Calculated properties

We ran RPBE//PBE0-D3(BJ) on the gas-phase reaction Zn(C2H5)(dmap) → Zn(C2H5)(CH3) + CH3N(CH3)CH2CHO (dmap: 1-dimethylamino-2-propoxide) (remark: not checked against measurements) and found that its ΔrH(298 K) is 78.2 kJ/mol. We ran PBE0-D3(BJ)//ωB97X-D3(BJ) on gaseous Al(iPr) (name: isopropylaluminium) and found that its vertical IE is 7.24 eV and its adiabatic ionization energy (AIE) is 7.05 eV. We ran r²SCAN on an interstitial hydrogen atom next to boron at the gallium position in GaN (charge +1, Cs symmetry, local vibrational mode: the 2nd highest of 13) and found that its wave number within the harmonic approximation is 938 1/cm, its harmonic frequency with the defect's H replaced by D is 929 1/cm and its harmonic wavenumber ν̃ after ¹¹B → ¹⁰B isotope substitution of the defect boron atom is 967 1/cm. We ran transition-state theory on HSE06-D3(BJ)//r2SCAN+rVV10 on the reaction Mo(CO)6 → Mo(CO)5* + CO (neutral ligand's displacement) on low-cristobalite SiO2(101) with 4.9 single silanol groups per square nanometre (1.63 nm² surface cell) (remark: not checked against measurements) and found that its log10[k(300 °C)/s⁻¹], starting from the adsorbed state is 1.1 and its log10[k(400 °C)/s⁻¹], starting from the adsorbed state is 2.9. When a substitutional nitrogen impurity next to a substitutional nitrogen impurity in Si (charge 0, D3d symmetry, local vibrational mode: the 2nd highest of 2, shared by the defect's N and N, 2-fold degenerate) is calculated with r²SCAN, the wave number within the harmonic approximation is 675 1/cm, the harmonic frequency calculated in the 64-atom host supercell with one k-point is 667 1/cm and the harmonic frequency with ¹⁵N substituted for ¹⁴N at both N atoms of the defect is 657 1/cm. When an interstitial nitrogen atom in monoclinic HfO2 (space group P2_1/c, monoclinic) (total magnetic moment 1 μB for q = 0 and 0 μB for q = -1) is calculated with HISS (remark: such values missed their lab check), the vertical luminescence energy for conduction-band electron capture, initial defect charge 0 is 1.46 eV and the vertical absorption energy for exciting an electron from the defect at charge -1 to the conduction band is 5.09 eV. We ran scalar-relativistic r2SCAN on the rhodium–silver neutral-atom pair in isolation (Φ = V/VC, with VC the bare-nucleus Coulomb repulsion, lowest electronic state found) (remark: not checked against measurements) and found that its Coulomb screening factor for atoms 1.4 Å apart is 0.00170, its Coulomb screening factor for atoms 1.5 Å apart is 0.00115, its Coulomb screening factor for atoms 1.6 Å apart is 0.000764, its Coulomb screening factor for atoms 1.8 Å apart is 0.000299, its Coulomb screening factor for atoms 2 Å apart is 4.45e-05 and its Coulomb screening factor for atoms 2.2 Å apart is -8.08e-05. When gaseous SbH2(OMe) (name: dihydrido(methoxo)antimony) is calculated with ωB97M-V//ωB97X-D3(BJ), the contribution of antimony 5p atomic orbitals to the molecular orbital holding the excess electron in the relaxed anion is 70 %, the contribution of oxygen 2p atomic orbitals to the molecular orbital holding the excess electron in the relaxed anion is 10 %, the contribution of hydrogen 1s atomic orbitals to the molecular orbital holding the excess electron in the relaxed anion is 4 %, the contribution of oxygen 2s atomic orbitals to the molecular orbital holding the excess electron in the relaxed anion is 4 %, the proportion of the additional electron's orbital in the relaxed negative ion not described by the free atoms' occupied shells is 10 % and the r_rms of the extra electron's orbital in the relaxed anion is 2.3 Å. When a near-interface N dangling bond back-bonded to two Si and one Al for Si3N4 on polar Al0.25Ga0.75N faces (1.2 Å into the amorphous Si3N4 from interface 1, the metal face, (0001), of Al0.25Ga0.75N against Si3N4, total charge 0, reaction: N• + H2 → N-H + H) is calculated with LC-ωPBE (remark: one path at one site in one model; the released atom ends up bonded, not free; an end point may not be fully relaxed; the start is hardly a minimum; the path dips below its end; not checked against measurements), the energy of the final state relative to the initial state is -0.89 eV. We ran HSE06 on a vacant oxygen site near the boundary between amorphous Al2O3 and the (-201) face of β-phase Ga2O3 (0.8 Å into the β-Ga2O3 from interface 2, at a site bonded to 3 Ga) (remark: one site in one model; includes a wider rearrangement of the stack; this method missed its lab check) and found that its ε(+2/0) above the β-Ga2O3 valence band maximum is 3.19 eV, its transition level below conduction band of β-Ga2O3 (+2/0) is 1.00 eV, its Fermi level above the amorphous Al2O3 VBM at which charge states +2 and 0 have equal formation energy is 2.49 eV and its Ec − E(+2/0), amorphous Al2O3 is 2.95 eV. We ran r2SCAN-D4/SMD//B3LYP-D4 on the bond-breaking attack of two HF on the Si–Si bond of the Si model cluster SiH2(SiH3)-SiH3 in water (direct mechanism with no adduct intermediate, 3 additional explicit waters, preformed etchant complex at 1 mol/L) (remark: this method missed its lab check) and found that its Gibbs energy change ΔG for forming the prereaction complex from the separated reactants at 25 °C is 29.3 kJ/mol, its G(TS) − G(separated reactants) at 25 °C for forming Si-F, breaking Si-Si and transferring 5 H is 119.5 kJ/mol and its ΔGPC relative to isolated reactants (T = 25 °C) is -37.4 kJ/mol. When the homogeneous gas-phase silylation step Rh(CH2CHCH2)(CO)2 + SiH4 → Rh(SiH3)(CO)2 + CH3CHCH2 is calculated with r2SCAN-D4//ωB97X-D3(BJ) (remark: not checked against measurements), the ΔrH(298 K) is 66.9 kJ/mol. We ran rev-vdW-DF2 on the reaction Ru(EtCp)(dmpd)* → Ru(CH3C(CH)CHC(CH2)CH3)(EtCp)* + H* on Ru(0001) precovered with 7.5 NH per nm² (1.59 nm² cell, dmpd: 2,4-dimethylpentadienyl) (remark: this method missed its lab check on clean surfaces' barriers; it binds differently on the clean surface) and found that its transition-state energy relative to that on the clean surface, both referenced to the gas phase is 0.93 eV. When an inhibitor layer of FC6H4NH2 (bound by FC6H4NH2 → C6H5NF* + ½ H2) on bare Cu(111) surface (1.48 nm² supercell) is calculated with rev-vdW-DF2//r2SCAN+rVV10 (remark: r2SCAN+rVV10 missed its lab check on layers' densities and losses; the full layer is unfavourable at 200 °C and 100 Pa), the differential adsorption reaction energy per molecule, 4.7 → 5.4 molecules/nm² (negative = exothermic) is 0.15 eV and the differential adsorption reaction energy per molecule, 5.4 → 6.1 molecules/nm² (negative = exothermic) is 4.80 eV. We ran r2SCAN-D4//ωB97X-D3(BJ) on dissociative electron ionisation of an isolated ZrF(NH2) molecule into ZrF⁺, neutral NH2 and 2 outgoing electrons (remark: not checked against measurements; a ground state's spin is unsure) and found that its thermodynamic threshold (T = 0 K) is 10.96 eV. When the gas-phase dissociative ionization e⁻ + SiF2(NEt2) → SiF2⁺ + NEt2 + 2 e⁻ is calculated with r2SCAN-D4//ωB97X-D3(BJ) (remark: not checked against measurements), the thermodynamic threshold (T = 0 K) is 12.57 eV. When one Ni adatom on free-standing monolayer 1H-MoS2 with a 21.8° pentagon-heptagon tilt boundary containing S-S bonds is calculated with HSE06+rVV10 on r2SCAN+rVV10 geometries (remark: not checked against measurements; a trap on the path costs more to leave; leaving the opening costs more), the cross-layer diffusion barrier starting at the landing site is 0.36 eV. When SiH2CH2CHCH2 on Si-terminated RhSi(011) in the MnP structure, indexed with b < a < c is calculated with rev-vdW-DF2, the total net Bader charge summed over the adsorbate atoms is -0.38 e, the adsorption-induced work function change at a coverage of one adsorbate per 1.58 nm² is -0.28 eV and the highest unscaled harmonic adsorbate frequency ω_max is 3038 1/cm. We ran HISS on the N-for-O substitution in amorphous In-Zn oxide with 1 In to every 3 Zn (site: O, original first shell: 3 Zn at 1.95/1.98/2.01 Å + 1 In at 2.22 Å) (remark: a learned potential made the glass; not checked against measurements, and a related check on crystals missed; a single hole may be bound too weakly; one site in one model) and found that its (1+/0) donor level below the conduction band is 1.35 eV, its (0/1-) acceptor level below the conduction band is 1.47 eV, its (1+/0) donor level above the valence band is 1.51 eV and its (0/1-) acceptor level above the valence band is 1.39 eV. We ran RPBE on r2SCAN geometries on Al solute in ZrB2 (space group P6/mmm, hexagonal) (chemical-potential range limited by precipitation of the pure elements or by vacancies forming spontaneously, without other compounds as competing phases) (remark: not checked against measurements; may not be converged with the cell's size; this route is in doubt) and found that its equilibrium interstitial diffusion activation energy Q in the Zr-rich limit, measured from its lowest-energy site is 10.22 eV and its equilibrium interstitial diffusion activation energy Q in the B-rich limit, measured from its lowest-energy site is 11.61 eV. We ran r2SCAN on r2SCAN+rVV10 geometries on a Cl atom (bonded to 3 Ir of the surface) of reacted InCl3 (split into Cl2In (on Ir) and Cl (on Ir)) on pristine Ir(111) (adsorbed at an areal density of 0.98/nm²) (remark: other products may be lower) and found that its Bader charge on Cl in the ground state is -0.35 e, its q_Bader(Cl) with the core hole (hole charge included) is 0.02 e and its Bader electron gain ΔN of the adsorbate in response to core ionization (overestimates the transferred charge) is 0.67. We ran B2GP-PLYP-D3(BJ)//ωB97X-D3(BJ) on dissociative electron attachment to gas-phase CF2Cl yielding Cl⁻ and CF2 (remark: not checked against measurements) and found that its thermodynamic threshold (T = 0 K) is -1.41 eV. We ran HSE06 on polar orthorhombic (Pca21) Hf0.5Zr0.5O2 with Sm on 12.5% of the cation sites and compensating vacancies on 3.12% of the O sites (stress-free, one quasi-random Hf14Zr14Sm4O62 cell, single domain, axis 1 the long one and 3 along the polarization as counted from fluorite) (remark: not checked against measurements; the polar phase is strongly distorted; functionals disagree widely) and found that its d33 piezoelectric coefficient is 0.8 pm/V and its thin-film piezoelectric coefficient d33,f along c, substrate-clamped is 0.25 pm/V. When F-adsorbed AlN(10-10) (θ = 19.4 F/nm², initially adsorbate-free surface) (0.93 nm² surface cell) is calculated with HSE06//r2SCAN+rVV10 (remark: a rebuilt layer, which a real surface needn't reach), the HOMO level of the slab's upper half relative to vacuum is -7.68 eV and the LUMO energy of the top half of the slab with respect to the vacuum level is -3.26 eV. When COH adsorbed on the Rh (211) facet is calculated with r2SCAN+rVV10//rev-vdW-DF2 (remark: the same calculation in rev-vdW-DF2 missed its lab check; the slab's lower magnetic state isn't used), the formation energy E_f with respect to gaseous CH4, H2O and H2 is 0.97 eV. When subsurface interstitial O under the Al/Ni-terminated NiAl(110) surface (the most weakly bound atom of an adsorbed layer of 10.0 O atoms/nm² (7 per cell), with the others left on the surface, most stable site up to 2.15 Å deep) is calculated with rev-vdW-DF2, the lowest of the three vibrational frequencies of O (host atoms fixed) is 224 1/cm, the frequency ν of the second stiffest of the three localized O modes with the host held fixed is 302 1/cm and the O vibrational frequency (highest of three modes, frozen lattice) is 616 1/cm. We ran r2SCAN+rVV10 on polar orthorhombic (Pca21) Hf0.5Zr0.5O2 with Ti on 6.25% of the cation sites ((111) film at -3% biaxial strain, one quasi-random Hf15Zr15Ti2O64 cell, uniform polarization reversal through the tetragonal structure) (remark: this method missed its lab check; real films switch at far lower fields) and found that its theoretical intrinsic coercivity from the steepest slope of the polarization-reversal path, forward is 8.9 MV/cm and its intrinsic Ec from the steepest slope of the path (backward) is 9.6 MV/cm. When oxygen vacancy in low-density amorphous InGaZnO4 (5.24 g/cm³) (per-site values, averaged) is calculated with r²SCAN (remark: a learned potential made the glass; probably too shallow; leaves out levels buried in the valence band, so may be too shallow), the occupied defect Kohn–Sham eigenvalue relative to the CBM, charge 0 is -1.04 eV. We ran r2SCAN+rVV10 on a bilayer of α-In2Se3 (fourfold side up) on α-In2Se3 (fourfold side down) in AbBcA BcAaB stacking (atomic planes listed from the bottom, A/B/C for anions and a/b/c for cations) (remark: not checked against measurements) and found that its VB maximum at 0.30 of the Γ-to-M segment (upper vacuum level set to zero) is -5.300 eV, its fraction of the VBM probability density in layer 1 from the bottom is 50 %, its fraction of the VBM probability density in layer 2 from the bottom is 50 %, its CBM energy at the Γ point referenced to the top-surface vacuum level is -4.278 eV, its CBM weight on layer 1 from the bottom is 50 % and its CBM weight on layer 2 from the bottom is 50 %. When Ru interstitial in a-Si3N4 (charge state -1, EF at midgap, averaged over the lowest-energy site of each cell) is calculated with r²SCAN (remark: not checked against measurements; a learned potential made the glass; the guest binds to a flaw of the glass in some cells), the solution energy relative to bulk Ru is 2.36 eV and the solution energy (atomic Ru reference) is -3.91 eV. When TiCl4 on the clean Ti-terminated TiN(111) surface (associative (non-dissociative) adsorption at 1.08 nm⁻²) is calculated with r2SCAN+rVV10 (remark: partly dissociated, with a bond stretched by over 18%; may include a change of the slab's magnetic state; the slab's magnetism is unchecked; the slab's magnetism is probably much exaggerated; at best metastable, as a reacted form is lower in r2SCAN+rVV10), the q_ads (Bader, net) is -2.56 e, the work function change upon adsorption is -1.01 eV and the unsigned net spin moment of the adsorbate by Hirshfeld population analysis is 1.39 μB. When an M-phase (P21/c) Hf0.5Zr0.5O2 (111) film with 8 layers of metal ions and vacuum on both sides (alternating Hf and Zr planes, 4 O per surface per 49 Å² cell replaced by 2 F each) is calculated with r2SCAN+rVV10 (remark: not checked against measurements; the k-mesh can miss a band edge), the ionization energy (IE) on the side with the higher vacuum energy is 9.90 eV, the IE (lower-E_vac face) is 9.88 eV, the EEA on the high-vacuum-level side of the film is 5.57 eV, the electron affinity (EA) on the lower-vacuum-level side is 5.55 eV and the computed energy gap (counting any surface states) is 4.3 eV.